* Mg2Pd3Sb2 [R3m]: DFT (r2SCAN) formation energy per atom -0.61 eV/atom
* OSeTlY [P4/nmm]: r²SCAN+rVV10 formation energy per atom -2.28 eV/atom
* CoNiV$_{2}$ [P4/mmm]: DFT (r2SCAN) formation energy per atom -0.12 eV/atom
* In$_{7}$La [Fm$\bar{3}$m]: DFT (r2SCAN) formation energy per atom -0.25 eV/atom